First-principles data

r2SCAN predicts that a neutral Ga vacancy (site 3 of 4) in Ga2AlPSb2 in P1 (36-atom cell, from the pure elements) has a formation energy E$_f$ of 2.8 eV.
r2SCAN+rVV10 predicts that a neutral O interstitial in Li14P2N6O3 in P-3 (25-atom cell, from the pure elements) (remark: doubtful: it includes the strain energy of another functional's geometry) has a formation energy E$_f$ of -1.0 eV.
r2SCAN gives the neutral Zn vacancy (V$_{\mathrm{Zn}}$) (4-fold site) in Au$_4$Ba$_2$MgZn$_3$ in #115 (30-atom cell, from the pure elements) a formation energy E$_f$ of 0.8 eV.
r2SCAN predicts that the neutral Rh vacancy (V$_{\mathrm{Rh}}$) (4-fold site) in CaGe$_2$Rh$_2$ in #129 (30-atom cell, from the pure elements) has a formation energy E$_f$ of 1.9 eV.
PBEsol gives the neutral F vacancy (V$_{\mathrm{F}}$) (site 1 of 6) in CsF$_6$GaSn in #1 (27-atom cell, from the pure elements) a formation energy E$_f$ of 5.2 eV.
r2SCAN predicts that the neutral Ta vacancy (V$_{\mathrm{Ta}}$) (next to 8 Ta) in Nb$_3$Ta$_{10}$ in #2 (26-atom cell, Ta-rich) has a formation energy E$_f$ of 3.1 eV.
r2SCAN+D3(BJ) predicts that the neutral I vacancy (V$_{\mathrm{I}}$) (site 1 of 2) in BrI$_2$NbO in #5 (30-atom cell, from the pure elements) has a formation energy E$_f$ of 1.8 eV.
PBEsol gives neutral Rh on the Zn site (Rh$_{\mathrm{Zn}}$) in RhScZn$_4$ in #216 (24-atom cell, from the pure elements) a formation energy E$_f$ of 0.6 eV.
PET-MAD-S 1.6 (machine-learned potential) predicts that neutral Sb on the Ca site (Sb$_{\mathrm{Ca}}$) in CaSbSc in #139 (30-atom cell, from the pure elements) has a formation energy E$_f$ of 1.7 eV.
r2SCAN predicts that the neutral In vacancy (V$_{\mathrm{In}}$) (6-fold site) in CdGaInO$_4$ in #8 (28-atom cell, from the pure elements) has a formation energy E$_f$ of 8.4 eV.
r2SCAN predicts that a neutral Cu-on-Pd antisite in Sc4Pt2PdCu in R-3m (32-atom cell, from the pure elements) has a formation energy E$_f$ of 1.2 eV.
PBEsol gives neutral Ge on the Rh site (Ge$_{\mathrm{Rh}}$) in Ge$_3$RhY$_3$ in #2 (28-atom cell, from the pure elements) a formation energy E$_f$ of 1.3 eV.
HSE06 predicts that neutral Ge on the Ga site (Ge$_{\mathrm{Ga}}$) in Ca$_5$GaGe$_2$ in #140 (32-atom cell, from the pure elements) (remark: doubtful: it includes the strain energy of another functional's geometry) has a formation energy E$_f$ of -0.9 eV.
HSE06 gives a neutral Cu-on-Pt antisite (6-fold site) in Ca3Pt7Cu2 in C2/m (36-atom cell, from the pure elements) (remark: doubtful: it includes the strain energy of another functional's geometry) a formation energy E$_f$ of 0.5 eV.
PBEsol gives neutral H at an interstitial site (H$_{\mathrm{i}}$) in AsIn$_6$N$_5$ in #8 (36-atom cell, from the pure elements) a formation energy E$_f$ of 0.1 eV.
r2SCAN predicts that the neutral Sn vacancy (V$_{\mathrm{Sn}}$) (4-fold site) in AgRh$_4$Sn$_3$Sr$_2$ in #115 (30-atom cell, from the pure elements) has a formation energy E$_f$ of 2.8 eV.